Simulation summary

We ran DFT-HSE06 on IrCo2Cu2Al in #44 and found that its magnetization M is 0.79 μ_B/atom. When CuAl2-type FeSn2 ([100], [001] shear strain component = +1.5%) is calculated with MVS, the magnetization M is 0.60 μ_B/atom.